We ran r2SCAN on an In atom (bonded to 5 O and 1 H; to 5 O without the defect; 1.79 Å from the defect) at interstitial H (charge -1; as H on metal; nearest metals Ga at 1.7 Å, In at 1.8 Å, Zn at 2.7 Å, In at 3.2 Å and In at 3.3 Å) in a-In–Ga–Zn–O with cation ratio In:Ga:Zn = 3:1:1 (remark: not checked against measurements; a learned potential made the glass; usually not the lowest form at this charge; without the cell's charged background, about 0.2 eV higher per unit of positive charge; with the core hole its sign may differ) and found that its initial-state chemical shift of the In 1s binding energy from its mean in the defect-free film is 0.02 eV and its initial-state chemical shift of the In 1s XPS binding energy from the same atom's defect-free value is -0.41 eV. We ran r2SCAN on an In atom (bonded to 5 O; 3.61 Å from the defect) at an O vacancy holding one H (charge -1; as H on metal; the missing O was bonded to 2 Ga and 2 Zn; nearest metals Zn at 1.3 Å, Zn at 1.6 Å, Ga at 2.3 Å, In at 2.8 Å and Ga at 3.2 Å) in melt-quenched amorphous InGaZnO4 (quench rate 3 K/ps) (remark: not checked against measurements; a learned potential made the glass; it may ionize in a larger cell; metals trap two of the electrons, and in HSE06 such forms are almost never as stable as charge +1; without the cell's charged background, about 0.2 eV higher per unit of positive charge; with the core hole its sign may differ) and found that its initial-state chemical shift of the In 1s binding energy from its mean in the defect-free film is 0.26 eV and its initial-state chemical shift of the In 1s XPS binding energy from the same atom's defect-free value is -0.02 eV. When an In atom (with a share of the trapped electrons; neighbours O at 2.10, 2.10, 2.11 and 2.11 Å; nearest metal Zn at 2.95 Å; 2.48 Å from the defect) at an O vacancy (charge 0; the missing O was bonded to 2 In and 2 Zn; nearest metals In at 1.7 Å, Zn at 2.3 Å, In at 2.5 Å, Zn at 2.6 Å and Zn at 3.1 Å) in amorphous In-Zn oxide (In:Zn = 1:3) is calculated with r2SCAN (remark: not checked against measurements; a learned potential made the glass; it may ionize in a larger cell; includes a lasting rearrangement of the glass; with the core hole its sign may differ), the initial-state chemical shift of the In 1s binding energy from its mean in the defect-free film is 0.43 eV and the initial-state chemical shift of the In 1s XPS binding energy from the same atom's defect-free value is 0.57 eV. When an In atom (bonded to 6 O; 3.64 Å from the defect) at interstitial H (charge -1; as H on metal; nearest metals In at 1.9 Å, In at 2.0 Å, In at 2.9 Å, In at 3.0 Å and In at 3.2 Å) in In2O3 with an amorphous structure is calculated with r2SCAN (remark: not checked against measurements; a learned potential made the glass; usually not the lowest form at this charge; without the cell's charged background, about 0.2 eV higher per unit of positive charge; with the core hole its sign may differ), the initial-state chemical shift of the In 1s binding energy from its mean in the defect-free film is -0.20 eV and the initial-state chemical shift of the In 1s XPS binding energy from the same atom's defect-free value is 0.00 eV. When an In atom (bonded to 5 O and 1 H; to 6 O without the defect; 2.13 Å from the defect) at an O vacancy holding one H (charge +1; as H on metal; the missing O was bonded to 3 In; nearest metals In at 2.1 Å, In at 2.3 Å, In at 2.6 Å, In at 2.9 Å and In at 3.3 Å) in a-In–Ga–Zn–O with cation ratio In:Ga:Zn = 5:1:6 is calculated with r2SCAN (remark: not checked against measurements; a learned potential made the glass; without the cell's charged background, about 0.2 eV higher per unit of positive charge; with the core hole its sign may differ), the initial-state chemical shift of the In 1s binding energy from its mean in the defect-free film is 0.07 eV and the initial-state chemical shift of the In 1s XPS binding energy from the same atom's defect-free value is 0.36 eV. We ran r2SCAN on an In atom (bonded to 6 O; 3.80 Å from the defect) at an O vacancy holding one H (charge +1; as H on metal; the missing O was bonded to 4 In; nearest metals In at 2.1 Å, In at 2.2 Å, In at 2.3 Å, In at 3.0 Å and Ga at 3.3 Å) in indium gallium oxide (amorphous, 3 In per 1 Ga) (remark: not checked against measurements; a learned potential made the glass; without the cell's charged background, about 0.2 eV higher per unit of positive charge; with the core hole its sign may differ) and found that its initial-state chemical shift of the In 1s binding energy from its mean in the defect-free film is 0.39 eV and its initial-state chemical shift of the In 1s XPS binding energy from the same atom's defect-free value is 0.20 eV. When an In atom (bonded to 5 O; 3.13 Å from the defect) at interstitial H (charge +1; as a hydroxyl; nearest metals In at 2.4 Å, In at 2.6 Å, In at 2.7 Å, Zn at 2.7 Å and In at 3.1 Å) in a-In–Ga–Zn–O with cation ratio In:Ga:Zn = 4:1:1 is calculated with r2SCAN (remark: not checked against measurements; a learned potential made the glass; without the cell's charged background, about 0.2 eV higher per unit of positive charge; with the core hole its sign may differ), the initial-state chemical shift of the In 1s binding energy from its mean in the defect-free film is 0.20 eV and the initial-state chemical shift of the In 1s XPS binding energy from the same atom's defect-free value is 0.07 eV. We ran r2SCAN on an In atom (with a share of the trapped electrons; neighbours O at 2.03, 2.23, 2.25, 2.25 and 2.30 Å; nearest metal Zn at 2.79 Å; 2.03 Å from the defect) at an O vacancy (charge 0; the missing O was bonded to 3 In and 1 Zn; nearest metals Zn at 1.6 Å, In at 2.0 Å, In at 2.2 Å, In at 2.4 Å and In at 3.6 Å) in amorphous In-Ga-Zn oxide (In:Ga:Zn = 5:1:3) (remark: not checked against measurements; a learned potential made the glass; it may ionize in a larger cell; with the core hole its sign may differ) and found that its initial-state chemical shift of the In 1s binding energy from its mean in the defect-free film is -0.16 eV and its initial-state chemical shift of the In 1s XPS binding energy from the same atom's defect-free value is 0.39 eV. We ran r2SCAN on an In atom (with a share of the trapped electrons; neighbours O at 2.09, 2.12, 2.19 and 2.53 Å; nearest metal In at 2.93 Å; 4.32 Å from the defect) at interstitial H (charge -1; as a hydroxyl; nearest metals Ga at 2.5 Å, Ga at 2.6 Å, In at 2.7 Å, In at 2.7 Å and In at 2.8 Å) in a-In–Ga–Zn–O with cation ratio In:Ga:Zn = 2:1:1 (remark: not checked against measurements; a learned potential made the glass; metals trap two of the electrons, and in HSE06 such forms are almost never as stable as charge +1; includes a lasting rearrangement of the glass; without the cell's charged background, about 0.2 eV higher per unit of positive charge; with the core hole its sign may differ) and found that its initial-state chemical shift of the In 1s binding energy from its mean in the defect-free film is 0.72 eV and its initial-state chemical shift of the In 1s XPS binding energy from the same atom's defect-free value is 0.53 eV. We ran r2SCAN on an In atom (bonded to 5 O; 3.35 Å from the defect) at an O vacancy holding one H (charge +1; as H on metal; the missing O was bonded to 4 In; nearest metals In at 2.1 Å, In at 2.2 Å, In at 2.3 Å, Ga at 3.3 Å and In at 3.6 Å) in amorphous In-Ga oxide (In:Ga = 1:2) (remark: not checked against measurements; a learned potential made the glass; without the cell's charged background, about 0.2 eV higher per unit of positive charge; with the core hole its sign may differ) and found that its initial-state chemical shift of the In 1s binding energy from its mean in the defect-free film is -0.04 eV and its initial-state chemical shift of the In 1s XPS binding energy from the same atom's defect-free value is -0.03 eV. When an In atom (bonded to 4 O; to 5 O without the defect; 2.05 Å from the defect) at an O vacancy (charge 0; the missing O was bonded to 3 In; nearest metals In at 1.7 Å, In at 2.1 Å, In at 2.1 Å, In at 3.1 Å and In at 3.6 Å) in a-In–Ga–Zn–O with cation ratio In:Ga:Zn = 10:1:1 is calculated with r2SCAN (remark: not checked against measurements; a learned potential made the glass; with the core hole its sign may differ), the initial-state chemical shift of the In 1s binding energy from its mean in the defect-free film is 0.27 eV and the initial-state chemical shift of the In 1s XPS binding energy from the same atom's defect-free value is 0.55 eV. When an In atom (bonded to 6 O; 2.95 Å from the defect) at interstitial H (charge -1; as a hydroxyl; nearest metals Zn at 2.5 Å, In at 2.7 Å, Zn at 2.7 Å, In at 3.0 Å and Ga at 3.1 Å) in a-In–Ga–Zn–O with cation ratio In:Ga:Zn = 2:2:1 is calculated with r2SCAN (remark: not checked against measurements; a learned potential made the glass; metals trap two of the electrons, and in HSE06 such forms are almost never as stable as charge +1; without the cell's charged background, about 0.2 eV higher per unit of positive charge; with the core hole its sign may differ), the initial-state chemical shift of the In 1s binding energy from its mean in the defect-free film is -0.20 eV and the initial-state chemical shift of the In 1s XPS binding energy from the same atom's defect-free value is 0.28 eV.